First-principles data

ScGaAl₂N₄ (Cmmm, orthorhombic), -1.5% uniaxial strain parallel to [100]; PET-OMAD-S (machine-learned potential); energy relative to the unstrained cell 2.736 meV/atom; uniaxial stress, positive in tension -6.433 GPa
CaRhAl4Si2 (P4/mmm); SG4; volume 17.6 Å³/atom
Na2GeBrCl3 (Amm2); revTPSS; volume 25.7 Å³/atom
LaYBiTe (Cm, monoclinic); r2SCAN meta-GGA; lattice constant a 7.872 Å; lattice constant b 4.535 Å; lattice constant c 7.840 Å; density 7.106 g/cm³; mean distance to the nearest neighbour 3.169 Å; mean distance from Te to its 6 nearest neighbours 3.220 Å
Cd₂Si (Fm3̄m, cubic); HISS; lowest optical phonon at the zone centre (negative if imaginary) 108.0 cm⁻¹
VSb₂ (I4/mcm, tetragonal), lattice fixed to that of FeSb₂; PBEsol+DMFT; largest lasting moment of a d shell in the paramagnet 0.547 μB; largest instantaneous moment of a d shell 1.980 μB; mass enhancement of the quasiparticles 1.449
Au5In (C2/m); r2SCAN meta-GGA; lowest optical phonon at the zone centre (negative if imaginary) 39.65 cm⁻¹
MoZnAl₂ (I4̄m2, tetragonal); DFT (PBEsol); elastic constant C33 296.6 GPa; elastic constant C44 109.5 GPa; Poisson's ratio (Hill average) 0.212; longitudinal speed of sound in a polycrystal 6.865 km/s; transverse speed of sound in a polycrystal 4.152 km/s; elastic Debye temperature 562.0 K
Mg₂GeO₄ (I4̄2m, tetragonal); MACE-MPA-0 (machine-learned potential); formation energy -2.42 eV/atom
Sr₄YSc₇O₁₆ (Pm, monoclinic), at 4 gigapascals; DFT (PBEsol); lowest optical phonon at the zone centre (negative if imaginary) 93.25 cm⁻¹; mean electronic relative permittivity 4.561; long-wavelength refractive index (mean over directions) 2.136
YAg₂Zn₂ (I4/mmm, tetragonal), (110) biaxial strain, ε = +1.2%; r2SCAN meta-GGA; lowest optical phonon at the zone centre (negative if imaginary) 89.73 cm⁻¹
Y₂SH₄ (R3̄m, rhombohedral); DFT (PBEsol); hole mass (harmonic mean over directions) 0.088 m_e; shear modulus (Hill average) 66.22 GPa; Young's modulus (Hill average) 160.9 GPa; elastic constant C11 208.6 GPa; elastic constant C12 53.17 GPa
TiTaGaC (P-3m1); DFT (PBEsol); volume 13.7 Å³/atom
V₅Pb (Cmmm, orthorhombic); HSE12s; computed band gap 0.00 eV
NiAs-type ScTe (P6₃/mmc, hexagonal), (112̄0) biaxial strain, ε = -1%; HSE06 hybrid DFT; volume 25.1 Å³/atom
SnCdSe₂ (Pmmn, orthorhombic); r2SCAN meta-GGA (remark: doubtful); extinction coefficient at 589 nm 2.054